Computed values

HSE06 gives AlOI [Pca2₁] a theoretical minimum direct band gap of 2.80 eV.